Calculated properties

With PBEsol, we obtain for TiNbMoZn (P4mm) a frequency of the lowest Γ-point optical mode (negative values denote imaginary frequencies) of 143.9 cm^-1, a ρ_ph(300 K) in the ab plane of 36.55 μΩ cm, a ρ_ph(300 K) along c of 41.01 μΩ cm, a λ of 0.647 and an electron mean free path at room temperature of 3.396 nm. With PET-MAD-S 1.6 (machine-learned potential), we obtain for Cd₃Te₂Cl₂ (I2₁3) a frequency of the lowest Γ-point optical mode (negative values denote imaginary frequencies) of 21.32 cm^-1. With PBEsol, we obtain for LiMgHgSb (F4̄3m) a frequency of the lowest Γ-point optical mode (negative values denote imaginary frequencies) of 68.22 cm^-1. With PBEsol, we obtain for HfZr₂VN₄ (P3m1) a frequency of the lowest Γ-point optical mode (negative values denote imaginary frequencies) of 96.63 cm^-1, a ρ_ph(300 K) in the ab plane of 97.49 μΩ cm, a ρ_ph(300 K) along c of 37.76 μΩ cm, a λ of 0.837 and an electron mean free path at room temperature of 2.368 nm.